First-principles data

the aqueous cleavage of the Si-H bond of Si(OSiH3)(SiH3)2-H (a cluster model of silicon's native oxide) by water (helped by H3PO4) (3 further explicit waters, etchant at 1 mol/L, associative path) was studied in ωB97M-V/SMD//B3LYP-D4 (remark: this method missed its lab check), where its electronic energy of the product complex relative to the separated reactants equals -81.8 kJ/mol.

Within ωB97M-V/SMD//B3LYP-D4, hydrolysis of the Ge–Si bond in the SiGe cluster model Ge(SiH3)(OH)2-SiH3 by H2O in aqueous solution (4 additional explicit water molecules, pure water, associative mechanism) (remark: this method missed its lab check) is found to have an electronic energy of the product complex relative to the separated reactants of -59.4 kJ/mol.

Within ωB97M-V/SMD//B3LYP-D4, the aqueous cleavage of the Si-N bond of Si(NHSiH3)2(NH2)-NHSiH3 (a cluster model of silicon nitride) by HO2⁻ (keeping its O-O bond) (3 further explicit waters, etchant at 1 mol/L, associative path) (remark: this method missed its lab check) is found to have an electronic energy of the product complex relative to the separated reactants of -95.8 kJ/mol.

Within ωB97M-V/SMD//B3LYP-D4, the aqueous cleavage of the Si-Ge bond of SiH2(GeH3)-GeH3 (a cluster model of SiGe) by F⁻ (1 further explicit water, etchant at 1 mol/L, associative path) (remark: this method missed its lab check; with so few waters the separated reactants lie too high, so the etchant seems too reactive) is found to have an electronic energy of the product complex relative to the separated reactants of -93.0 kJ/mol.